Relaxed structures from a DFT study of C on Ga's site at the As core of the perfect 60° dislocation in GaAs (F-43m)

They can include metastable forms and reference structures, such as a clean host or a free molecule. Learned potentials proposed many of the starting structures, and made any amorphous part.

The defect in the dipole's cell (As288CGa287, charge -1), relaxed in r2SCAN:
576
Lattice="18.9511 -19.7375 -0.8986 22.6495 19.7375 0.508 0 0 16.0337" pbc="T T T"
As 24.817 -0.429 -0.21
As 23.01 -3.706 0.037
Ga 18.321 -2.872 0.033
Ga 25.314 -2.865 0.032
As 16.082 -3.743 0.137
As 20.702 -16.875 0.187
Ga 23.105 -16.062 0.159
As 23.223 -13.583 0.224
Ga 25.581 -12.767 0.244
As 25.617 -10.27 0.239
Ga 20.938 -9.458 0.231
As 20.874 -6.996 0.184
As 27.957 -6.899 0.219
Ga 23.179 -6.17 0.159
As 30.336 -3.419 0.198
Ga 16.143 -16.028 0.261
As 16.287 -13.573 0.327
Ga 18.597 -12.742 0.265
As 18.63 -10.285 0.278
Ga 27.956 -9.416 0.279
Ga 16.262 -6.182 0.252
Ga 30.3 -5.975 0.279
Ga 14.066 -9.455 0.397
As 13.997 -7.028 0.415
As 11.786 -10.276 0.518
Ga 11.62 -2.888 0.547
Ga 32.879 -2.727 0.494
Ga 9.458 -6.259 0.614
As 11.309 -0.457 0.552
As 40.48 -0.437 0.639
As 7.166 -7.029 0.718
As 9.425 -3.844 0.713
As 33.515 -0.309 0.732
Ga 35.929 0.453 0.687
Ga 5.15 -2.847 0.847
Ga 8.942 0.383 0.798
As 36.478 2.877 0.832
As 5.971 -0.548 1.003
Ga 1.283 0.42 1.001
Ga 32.147 3.972 1.003
Ga 34.45 7.054 0.962
As 8.965 2.85 1.083
As 29.911 3.108 1.14
As 32.138 6.361 1.057
Ga 11.398 3.638 1.215
As 11.337 6.134 1.22
Ga 27.567 7.077 1.237
Ga 29.824 10.297 1.16
Ga 13.679 6.971 1.327
As 13.672 9.485 1.277
As 27.531 9.498 1.252
Ga 22.969 10.275 1.348
Ga 25.322 13.573 1.329
Ga 25.443 3.744 1.416
As 18.409 6.162 1.412
As 25.317 6.189 1.353
Ga 20.711 6.984 1.406
As 20.666 9.445 1.375
Ga 16.012 10.293 1.35
As 23.019 12.729 1.373
As 16.069 12.779 1.354
Ga 18.427 13.568 1.394
As 25.497 16.015 1.401
As 16.267 2.846 1.464
As 23.208 2.861 1.511
Ga 18.558 3.697 1.503
As 18.629 16.031 1.452
Ga 21.006 16.871 1.454
As 14.534 -0.51 1.61
Ga 23.606 0.422 1.75
As 21.349 -0.439 1.779
As 28.272 -0.349 1.789
Ga 16.732 0.411 1.763
Ga 21.783 -2.879 2.012
As 19.509 -3.717 2.057
As 26.598 -3.647 2.08
Ga 14.942 -2.899 2.14
Ga 28.945 -2.762 2.132
Ga 30.275 0.905 2.075
As 17.231 -16.88 2.246
Ga 19.579 -16.035 2.198
Ga 22.066 -12.753 2.228
As 22.103 -10.281 2.235
Ga 24.431 -9.455 2.233
As 24.387 -6.976 2.178
Ga 19.694 -6.171 2.18
Ga 26.711 -6.126 2.2
As 19.731 -13.573 2.257
Ga 15.192 -12.716 2.346
As 29.12 -10.297 2.301
Ga 17.489 -9.455 2.288
As 17.415 -7.009 2.255
As 31.475 -6.872 2.313
As 15.2 -10.279 2.384
Ga 12.865 -6.235 2.445
Ga 10.631 -9.478 2.529
Ga 33.853 -6.112 2.454
As 12.753 -3.821 2.463
As 34.017 -3.627 2.503
As 10.595 -7.069 2.584
Ga 36.456 -2.853 2.561
Ga 6.065 -6.208 2.749
As 36.997 -0.426 2.672
Ga 12.489 0.256 2.689
Ga 39.39 0.423 2.65
As 6.132 -3.787 2.836
Ga 8.413 -3.03 2.795
Ga 32.583 0.735 2.779
Ga 4.776 0.357 2.936
Ga 35.478 3.796 2.856
As 35.55 6.219 2.94
As 2.341 -0.438 3.005
As 33.186 3.089 2.974
As 9.034 -0.678 3.11
As 5.264 2.814 3.065
Ga 7.703 3.586 3.102
As 7.786 6.096 3.15
Ga 31.002 7.121 3.082
As 30.968 9.523 3.14
As 12.582 2.73 3.196
Ga 28.765 3.903 3.161
As 28.724 6.31 3.223
Ga 10.151 6.91 3.235
As 24.111 9.451 3.344
Ga 12.49 10.334 3.263
Ga 26.392 10.3 3.272
As 26.419 12.732 3.318
As 26.599 2.916 3.426
Ga 14.951 3.575 3.412
As 14.861 6.09 3.353
As 21.881 6.158 3.415
Ga 17.187 6.948 3.401
Ga 24.159 7.004 3.361
As 17.171 9.435 3.362
Ga 19.499 10.257 3.379
As 19.565 12.726 3.394
Ga 21.894 13.561 3.387
As 22.098 16.018 3.447
Ga 24.439 16.882 3.416
As 19.762 2.854 3.532
Ga 22.032 3.702 3.501
Ga 27.036 0.501 3.739
As 17.907 -0.445 3.811
As 24.814 -0.429 3.799
Ga 20.158 0.408 3.76
As 23.006 -3.707 4.046
Ga 18.323 -2.884 4.045
Ga 25.311 -2.864 4.04
As 20.682 -16.873 4.197
Ga 23.073 -16.057 4.174
As 23.213 -13.581 4.232
As 25.615 -10.284 4.244
Ga 20.936 -9.46 4.239
As 20.87 -6.996 4.193
As 27.955 -6.91 4.225
Ga 23.175 -6.171 4.167
As 16.087 -3.746 4.173
As 30.335 -3.425 4.205
Ga 16.151 -16.03 4.266
As 16.289 -13.573 4.334
Ga 25.576 -12.785 4.253
Ga 18.6 -12.745 4.272
As 18.629 -10.287 4.286
Ga 27.955 -9.431 4.286
Ga 16.266 -6.177 4.262
Ga 30.297 -5.983 4.287
Ga 14.07 -9.462 4.406
As 14.006 -7.041 4.429
As 11.782 -10.269 4.506
Ga 11.662 -2.979 4.488
Ga 32.878 -2.73 4.501
As 11.139 -0.607 4.46
Ga 9.464 -6.333 4.63
As 40.452 -0.439 4.648
As 7.161 -7.052 4.724
As 9.468 -3.946 4.736
As 33.522 -0.313 4.736
Ga 35.938 0.451 4.689
As 36.484 2.874 4.837
Ga 5.161 -2.87 4.869
As 5.714 -0.455 5.042
Ga 1.238 0.429 5.004
Ga 32.148 3.971 5.008
Ga 34.449 7.06 4.959
Ga 8.128 0.353 5.109
As 29.913 3.106 5.145
As 32.139 6.359 5.06
As 8.825 2.751 5.157
Ga 11.351 3.409 5.246
Ga 27.564 7.07 5.245
Ga 29.816 10.281 5.167
As 11.319 5.984 5.25
Ga 13.646 6.912 5.331
As 13.654 9.442 5.283
As 27.524 9.49 5.259
Ga 25.322 13.579 5.338
Ga 25.442 3.741 5.424
As 18.39 6.133 5.417
As 25.315 6.185 5.36
Ga 20.695 6.97 5.411
As 20.66 9.434 5.382
Ga 15.996 10.269 5.356
Ga 22.964 10.273 5.354
As 23.018 12.729 5.381
As 16.058 12.761 5.361
Ga 18.417 13.558 5.399
As 25.493 16.029 5.414
As 16.218 2.788 5.473
As 23.208 2.858 5.519
Ga 18.516 3.659 5.5
As 18.619 16.023 5.458
Ga 20.995 16.865 5.457
As 14.372 -0.63 5.561
Ga 16.572 0.316 5.748
As 21.36 -0.443 5.802
As 28.274 -0.351 5.794
Ga 23.613 0.42 5.766
Ga 21.784 -2.884 6.026
As 19.509 -3.718 6.075
As 26.598 -3.649 6.085
Ga 28.944 -2.764 6.138
Ga 30.279 0.901 6.073
Ga 19.576 -16.033 6.218
Ga 22.065 -12.754 6.246
As 22.102 -10.282 6.244
Ga 24.43 -9.46 6.24
As 24.387 -6.98 6.183
Ga 19.694 -6.172 6.194
Ga 26.71 -6.129 6.204
Ga 14.95 -2.893 6.2
As 17.228 -16.879 6.259
As 19.729 -13.572 6.27
As 29.119 -10.32 6.304
Ga 17.487 -9.455 6.299
As 17.413 -7.01 6.268
As 31.472 -6.883 6.318
Ga 15.192 -12.718 6.356
As 15.198 -10.281 6.397
Ga 10.637 -9.52 6.538
Ga 12.858 -6.25 6.455
Ga 33.849 -6.119 6.46
As 12.756 -3.845 6.468
As 34.013 -3.632 6.51
As 10.605 -7.124 6.596
Ga 36.451 -2.856 6.568
Ga 6.066 -6.22 6.748
As 36.989 -0.427 6.684
Ga 39.378 0.425 6.665
As 6.151 -3.792 6.847
Ga 8.447 -3.084 6.786
Ga 32.587 0.734 6.781
Ga 35.479 3.797 6.858
As 35.549 6.22 6.94
As 2.261 -0.426 7.027
Ga 4.631 0.429 7.018
As 33.187 3.089 6.979
As 5.219 2.85 7.103
Ga 31.001 7.106 7.088
As 30.966 9.504 7.143
As 9.014 -0.718 7.174
Ga 7.663 3.611 7.166
Ga 28.765 3.895 7.168
As 7.769 6.106 7.178
As 28.722 6.301 7.229
Ga 10.15 6.878 7.238
As 12.656 2.659 7.306
Ga 12.485 10.318 7.267
Ga 26.389 10.294 7.278
As 26.417 12.728 7.324
As 26.599 2.911 7.432
Ga 14.961 3.616 7.423
As 14.868 6.11 7.363
As 21.874 6.151 7.419
Ga 17.193 6.954 7.405
Ga 24.153 6.998 7.367
As 17.171 9.437 7.369
As 24.106 9.447 7.35
Ga 19.498 10.257 7.385
As 19.561 12.725 7.401
Ga 21.889 13.559 7.392
Ga 24.418 16.88 7.426
Ga 13.157 0.167 7.493
As 19.749 2.847 7.532
Ga 22.023 3.694 7.503
As 22.083 16.017 7.455
Ga 27.043 0.497 7.748
As 17.869 -0.456 7.787
As 24.823 -0.432 7.809
Ga 20.129 0.401 7.76
Ga 25.315 -2.868 8.049
As 23.011 -3.71 8.055
Ga 18.322 -2.881 8.067
As 20.678 -16.868 8.223
Ga 23.073 -16.044 8.236
As 20.872 -6.999 8.203
As 27.956 -6.909 8.228
Ga 23.178 -6.174 8.174
As 16.092 -3.767 8.194
As 30.336 -3.424 8.21
Ga 16.145 -16.029 8.279
As 16.285 -13.572 8.347
As 23.212 -13.571 8.256
Ga 25.577 -12.772 8.284
Ga 18.596 -12.744 8.284
As 18.626 -10.287 8.297
As 25.614 -10.275 8.255
Ga 20.935 -9.462 8.25
Ga 27.957 -9.43 8.287
Ga 16.262 -6.198 8.286
Ga 30.298 -5.981 8.29
Ga 14.066 -9.464 8.422
As 13.996 -7.04 8.448
As 11.788 -10.293 8.517
Ga 11.631 -3.012 8.481
Ga 32.878 -2.729 8.508
As 11.095 -0.639 8.508
Ga 9.464 -6.394 8.628
As 7.154 -7.08 8.721
As 9.462 -4.012 8.729
As 40.435 -0.437 8.668
As 33.518 -0.31 8.745
Ga 35.933 0.455 8.7
As 36.478 2.88 8.846
Ga 5.142 -2.893 8.868
As 5.652 -0.468 9.027
Ga 1.21 0.438 9.049
Ga 32.148 3.966 9.016
Ga 34.453 7.041 8.969
Ga 8.037 0.351 9.132
As 32.139 6.353 9.069
As 8.822 2.736 9.189
As 29.913 3.102 9.153
Ga 27.56 7.058 9.249
Ga 29.812 10.255 9.168
Ga 11.363 3.429 9.273
As 11.315 5.997 9.27
Ga 13.647 6.918 9.344
As 13.654 9.446 9.293
As 27.518 9.476 9.264
Ga 25.316 13.569 9.343
Ga 25.439 3.735 9.428
As 18.398 6.144 9.424
As 25.31 6.178 9.366
Ga 20.702 6.973 9.418
As 20.66 9.436 9.389
Ga 15.997 10.27 9.364
Ga 22.963 10.27 9.361
As 23.012 12.726 9.386
As 16.058 12.762 9.368
Ga 18.416 13.558 9.407
As 25.477 16.02 9.415
As 16.237 2.829 9.482
As 23.204 2.854 9.522
Ga 18.539 3.675 9.511
As 18.613 16.024 9.467
Ga 20.986 16.865 9.469
As 14.364 -0.528 9.691
Ga 16.625 0.378 9.741
As 21.356 -0.447 9.796
As 28.276 -0.352 9.805
Ga 23.611 0.417 9.767
Ga 21.788 -2.886 10.034
As 19.513 -3.721 10.085
As 26.602 -3.648 10.093
Ga 28.948 -2.764 10.146
Ga 30.278 0.901 10.088
Ga 19.565 -16.029 10.236
Ga 24.429 -9.451 10.249
As 24.389 -6.974 10.192
Ga 19.696 -6.175 10.203
Ga 26.713 -6.126 10.208
Ga 14.904 -2.907 10.162
As 17.221 -16.878 10.271
As 19.726 -13.569 10.281
Ga 22.063 -12.749 10.265
As 22.102 -10.278 10.256
As 29.124 -10.29 10.308
Ga 17.487 -9.46 10.314
As 17.415 -7.016 10.285
As 31.477 -6.867 10.325
Ga 15.188 -12.715 10.369
As 15.195 -10.278 10.414
Ga 10.643 -9.542 10.545
Ga 12.85 -6.234 10.474
Ga 33.854 -6.109 10.468
As 12.709 -3.813 10.494
As 34.016 -3.625 10.519
As 10.611 -7.15 10.6
Ga 36.453 -2.852 10.58
Ga 6.052 -6.27 10.745
As 36.985 -0.423 10.696
Ga 39.374 0.426 10.687
As 6.114 -3.85 10.837
Ga 8.417 -3.204 10.765
Ga 32.586 0.735 10.795
Ga 35.477 3.798 10.874
Ga 4.643 0.447 11.018
As 33.185 3.091 10.991
As 35.546 6.221 10.959
As 2.273 -0.429 11.05
As 5.282 2.848 11.128
Ga 30.999 7.103 11.097
Ga 28.764 3.893 11.175
As 7.787 6.112 11.189
As 28.72 6.298 11.237
As 30.964 9.501 11.153
As 8.696 -0.794 11.286
Ga 7.791 3.603 11.278
Ga 10.153 6.919 11.252
Ga 12.492 10.34 11.273
Ga 26.382 10.275 11.283
As 26.401 12.705 11.328
As 12.639 2.757 11.363
As 26.597 2.91 11.44
Ga 14.98 3.631 11.443
As 14.878 6.127 11.376
As 21.876 6.151 11.428
Ga 17.203 6.964 11.413
Ga 24.154 6.992 11.374
As 17.176 9.446 11.377
As 24.1 9.438 11.357
Ga 19.503 10.261 11.393
As 19.562 12.728 11.409
Ga 21.889 13.559 11.4
Ga 24.413 16.877 11.433
As 19.761 2.853 11.542
Ga 22.033 3.695 11.511
As 22.079 16.018 11.462
Ga 13.015 0.293 11.571
As 17.885 -0.446 11.779
As 24.82 -0.433 11.814
Ga 20.147 0.407 11.756
Ga 27.04 0.497 11.755
As 23.014 -3.709 12.064
Ga 18.319 -2.879 12.066
Ga 25.318 -2.868 12.057
As 20.679 -16.868 12.229
Ga 23.078 -16.064 12.231
As 20.875 -6.997 12.212
As 27.957 -6.895 12.236
Ga 23.181 -6.173 12.184
As 16.074 -3.739 12.177
As 30.338 -3.419 12.221
Ga 16.142 -16.029 12.291
As 23.22 -13.582 12.261
Ga 25.58 -12.758 12.278
Ga 18.596 -12.745 12.296
As 18.631 -10.289 12.308
As 25.615 -10.263 12.261
Ga 20.937 -9.459 12.26
Ga 27.955 -9.409 12.29
Ga 16.255 -6.181 12.286
Ga 30.301 -5.974 12.3
As 16.286 -13.574 12.355
Ga 14.06 -9.449 12.435
As 11.781 -10.276 12.545
As 13.988 -7.019 12.465
Ga 11.554 -2.989 12.514
Ga 32.88 -2.727 12.519
Ga 9.461 -6.45 12.629
As 10.848 -0.627 12.552
As 7.141 -7.09 12.734
As 9.437 -4.082 12.723
As 40.451 -0.435 12.682
Ga 35.93 0.454 12.714
As 33.517 -0.309 12.757
Ga 5.088 -2.997 12.866
C 7.603 -0.592 12.878
As 36.476 2.878 12.859
As 5.686 -0.586 12.968
Ga 32.147 3.972 13.028
Ga 34.45 7.054 12.988
Ga 1.232 0.435 13.072
As 32.137 6.36 13.082
As 9.003 2.623 13.185
As 29.91 3.109 13.164
Ga 29.805 10.248 13.179
Ga 11.3 3.585 13.293
As 11.362 6.107 13.276
Ga 27.559 7.055 13.26
As 13.676 9.493 13.299
As 27.512 9.471 13.274
Ga 25.441 3.735 13.439
As 18.404 6.153 13.434
As 25.309 6.177 13.376
Ga 13.68 6.983 13.353
Ga 20.707 6.975 13.427
As 20.659 9.435 13.398
Ga 16.015 10.299 13.373
Ga 22.961 10.261 13.371
As 23.001 12.712 13.396
As 16.07 12.784 13.377
Ga 25.301 13.536 13.351
Ga 18.427 13.571 13.417
As 25.433 15.977 13.422
As 16.255 2.846 13.494
As 23.206 2.856 13.534
Ga 18.555 3.685 13.521
As 18.623 16.033 13.477
Ga 20.998 16.87 13.483
As 14.397 -0.519 13.604
Ga 16.648 0.395 13.721
As 21.357 -0.443 13.801
As 28.273 -0.349 13.814
Ga 23.612 0.419 13.774
Ga 21.787 -2.883 14.037
As 19.511 -3.716 14.086
As 26.602 -3.646 14.104
Ga 30.275 0.906 14.097
Ga 19.57 -16.031 14.242
As 24.39 -6.973 14.203
Ga 19.696 -6.171 14.208
Ga 26.715 -6.126 14.222
Ga 14.895 -2.905 14.161
Ga 28.948 -2.761 14.157
As 17.224 -16.879 14.279
As 19.73 -13.57 14.289
Ga 22.067 -12.749 14.262
As 22.105 -10.278 14.263
As 29.122 -10.255 14.316
Ga 17.488 -9.456 14.315
Ga 24.433 -9.451 14.258
As 17.416 -7.009 14.281
As 31.48 -6.858 14.337
Ga 15.189 -12.717 14.374
As 15.199 -10.28 14.414
As 8.749 -0.692 14.427
Ga 12.835 -6.193 14.485
Ga 33.859 -6.104 14.479
As 12.684 -3.759 14.516
As 34.019 -3.621 14.53
Ga 10.638 -9.505 14.577
As 10.597 -7.102 14.642
Ga 36.457 -2.851 14.59
Ga 8.413 -3.112 14.695
As 36.989 -0.423 14.706
Ga 39.378 0.425 14.695
Ga 6.056 -6.243 14.76
Ga 32.582 0.736 14.804
As 6.123 -3.826 14.856
Ga 35.475 3.798 14.883
As 2.384 -0.435 15.021
As 33.183 3.091 15.001
Ga 7.809 3.636 15.05
As 35.547 6.221 14.969
Ga 4.845 0.378 15.115
As 5.324 2.83 15.094
Ga 31.001 7.116 15.111
Ga 28.765 3.9 15.188
As 7.793 6.136 15.181
As 28.723 6.307 15.249
Ga 10.148 6.973 15.234
As 30.966 9.517 15.168
As 12.703 2.812 15.312
Ga 26.386 10.283 15.297
Ga 12.498 10.353 15.284
As 26.408 12.713 15.341
Ga 15.009 3.685 15.45
As 14.904 6.17 15.38
As 21.878 6.155 15.439
Ga 17.223 6.99 15.425
Ga 24.156 6.997 15.386
As 24.104 9.443 15.369
As 17.188 9.466 15.386
Ga 19.513 10.274 15.404
As 19.572 12.739 15.419
Ga 21.9 13.566 15.413
Ga 13.296 0.367 15.546
As 26.598 2.915 15.451
Ga 22.033 3.699 15.523
As 22.099 16.024 15.473
Ga 24.438 16.887 15.454
As 19.761 2.857 15.555
As 17.88 -0.438 15.789
Ga 20.143 0.408 15.759
Ga 27.038 0.501 15.765
